Simulation summary

Task: estimate the B1WC result for N substituting for O (next to 2 Bi and 1 In) in InBiO4 (space group Cmmm) (1 in 16) (remark: doubtful: the moment doesn't fit the electron count, so bands are partly filled on this k-mesh).
Answer: theoretical electronic gap between occupied and empty levels 0.000 eV, total spin magnetic moment of the cell 1.248 μ_B and largest local magnetic moment (spin contribution) 0.758 μ_B